First-principles data

We ran r²SCAN+rVV10 on rev-vdW-DF2 geometries on an ordered monolayer of the thiol C12H10S (R-SH → RS* + H*, R = biphenyl-4-yl, H* on a surface anion) on bare (-111) surface of the monoclinic polymorph of HfO2 (remark: this kind of calculation missed its lab check; at one density or more, protons moved, so the layer isn't quite the equation's product) and found that its packing density with the lowest energy per molecule (out of 2.29 and 4.58) is 2.29 molecules/nm². When an ordered monolayer of the phosphonic acid C12H11O3P (R-PO(OH)2 → RPO3H* + ½ H2, R = biphenyl-4-yl) on pristine W(110) is calculated with BEEF-vdW on rev-vdW-DF2 geometries (remark: this kind of calculation missed its lab check), the packing density with the lowest energy per molecule (out of 3.54, 4.04 and 4.72) is 3.54 molecules/nm². We ran r²SCAN+rVV10 on rev-vdW-DF2 geometries on an ordered monolayer of the thiol C11H24OS (R-SH → RS* + H*, R = 11-hydroxyundecyl, H* on a surface anion) on bare anatase TiO2(101) (remark: this kind of calculation missed its lab check; at one density or more, protons moved, so the layer isn't quite the equation's product) and found that its packing density with the lowest energy per molecule (out of 2.58, 3.45 and 5.17) is 5.17 molecules/nm². When an ordered monolayer of the thiol C8H18S (R-SH → RS* + H*, R = octyl, H* on a surface anion) on bare Cu2O(111) is calculated with BEEF-vdW on rev-vdW-DF2 geometries (remark: this kind of calculation missed its lab check; a non-stoichiometric surface may be more stable; at one density or more, the molecules pull a cation off the surface, and may etch it; at one density or more, includes a rearrangement of the surface), the packing density with the lowest energy per molecule (out of 3.23 and 4.84) is 3.23 molecules/nm². When an ordered monolayer of the phosphonic acid C6H2F5O3P (R-PO(OH)2 → RPO3H* + ½ H2, R = pentafluorophenyl) on pristine Cu(111) is calculated with r²SCAN+rVV10 on rev-vdW-DF2 geometries (remark: this kind of calculation missed its lab check), the packing density with the lowest energy per molecule (out of 2.6, 3.04 and 3.64) is 3.64 molecules/nm². We ran BEEF-vdW on rev-vdW-DF2 geometries on an ordered monolayer of the carboxylic acid C7H6O2 (R-COOH → RCOO* + ½ H2, R = phenyl) on bare Co(0001) (remark: this kind of calculation missed its lab check) and found that its packing density with the lowest energy per molecule (out of 3.17, 3.81 and 4.76) is 4.76 molecules/nm². When an ordered monolayer of the phosphonic acid C8H19O3P (R-PO(OH)2 → RPO3H* + ½ H2, R = octyl) on pristine Ag(111) is calculated with r²SCAN+rVV10 on rev-vdW-DF2 geometries (remark: this kind of calculation missed its lab check), the packing density with the lowest energy per molecule (out of 3.47, 3.97 and 4.63) is 3.97 molecules/nm². We ran BEEF-vdW on rev-vdW-DF2 geometries on an ordered monolayer of the silanetriol C11H26O4Si (O-H* + R-Si(OH)3 → O-Si(OH)2R* + H2O, R = 11-hydroxyundecyl) on α-cristobalite SiO2(101) with 4.9 single silanols per nm² (remark: this kind of calculation missed its lab check; the silanes aren't cross-linked) and found that its packing density with the lowest energy per molecule (out of 2.45 and 4.9) is 2.45 molecules/nm².